First-principles data

Q: What does rev-vdW-DF2 give for Fe interstitial within a freestanding 1T-PtSe2 monolayer (remark: not checked against measurements)?
A: The E^f[D^0] with bcc Fe as the Fe reservoir is 2.02 eV.

Task: estimate the r2SCAN+rVV10 result for Ta adatom on free-standing monolayer 2H-MoS2 (remark: the same atoms are lower as another defect; not checked against measurements).
Answer: E^f[D^0] with bcc Ta as the Ta reservoir 4.90 eV

Task: estimate the r2SCAN+rVV10 result for Cl substituting for an outer S atom in free-standing monolayer TiS3 (remark: a lower bound, as the guest's own compounds aren't counted; not checked against measurements).
Answer: neutral dopant formation energy in Ti-rich conditions with Cl2(g) as the Cl reference -1.31 eV and neutral dopant formation energy in S-rich conditions with Cl2(g) as the Cl reference 0.18 eV

Task: estimate the hybrid DFT (HSE06) result for Hf on Se's site in free-standing monolayer 2H-MoSe2 (remark: a lower bound, as the guest's own compounds aren't counted; not checked against measurements).
Answer: E_f(q = 0), Mo-rich, μ_Hf = μ(hcp Hf) 1.36 eV and E_f(q = 0), Se-rich, μ_Hf = μ(hcp Hf) 2.52 eV

Task: estimate the hybrid DFT (HSE06) result for Hf_Mo + H adatom pair in a suspended 2H-MoTe2 monolayer (remark: the same atoms are lower as another defect; a lower bound, as the guest's own compounds aren't counted; not checked against measurements).
Answer: energy to form the neutral defect at the Mo-rich limit, taking Hf from its hcp phase and H from gaseous H2 -0.23 eV and energy to form the neutral defect at the Te-rich limit, taking Hf from its hcp phase and H from gaseous H2 -1.23 eV